{"compound": "CuTcHf2Sb2", "space_group": "P-4m2", "method": "DFT (PBE)", "ΔH_f [eV per atom]": -0.28}
{"compound": "TiH", "space_group": "Fm-3m", "method": "DFT (PBEsol)", "calculated band gap E_g [eV]": 0.00}